rev-vdW-DF2 predicts that the band of the O-H stretch of weakly hydrogen-bonded OH bonded to Si (the higher in wavenumber of 2 such; 2 modes per cell) at the reacting site before the step Sn-O-H* + HfCl4 → Sn-O-HfCl3* + HCl (earlier: SnCl4 binds at O-H and loses Cl as HCl, then H2O replaces the grafted group's Cl with OH, releasing HCl (three times)) on α-cristobalite SiO$_2$(101) with a single-silanol density of 4.9 nm⁻² (supercell cross-section 1.6 nm²) (remark: such values missed their lab check in r2SCAN+rVV10) has a harmonic wavenumber (intensity-weighted mean) of 3623 cm-1.